DFT results

With PBEsol on rescaled r2SCAN geometries, we obtain for an isolated 0.44 nm thick (100) slab of tantalum nitride (space group Fm-3m) (2 atomic layers) (remark: not checked against measurements) an E − E_bulk per atom at 0 K of 0.360 eV/atom and an excess energy per unit nominal surface area at 0 K of 1.21 J m-2.
Calculations on an isolated 0.45 nm thick (0001) slab of rhenium (space group P63/mmc) (2 atomic layers) with PBEsol on rescaled r2SCAN geometries (remark: not checked against measurements) yield an E − E_bulk per atom at 0 K of 1.195 eV/atom and an excess energy per unit nominal surface area at 0 K of 2.92 J m-2.